Calculated properties

DFT-PBEsol run on Si4Ge3Sn in Amm2, at 1 GPa finished: volume = 22.5 Å³/atom
PET-MAD-S 1.6 (machine-learned potential) run on La4Cu4O4SSe3 in P4mm, #99, uniaxial strain ∥ [110]: -0.8% finished: energy relative to the unstrained cell = 0.422 meV/atom, uniaxial stress, positive in tension = -0.975 GPa